1. NiAs-type cobalt monoantimonide: r2SCAN+rVV10 (remark: metallic, and in good metals electrons carry most of the heat) electronic thermal conductivity at 300 K from the Wiedemann–Franz law (r2SCAN) 73.00 W m-1 K-1, average sound velocity v$_m$ 3.25 km/s, max. P-wave velocity V$_P$ over all directions 5.54 km/s, minimum acoustic velocity v$_{min}$ over all propagation directions 2.52 km/s, polycrystalline acoustic impedance 48.5 MRayl, minimum lattice thermal conductivity at 300 K (Cahill model) 0.87 W m-1 K-1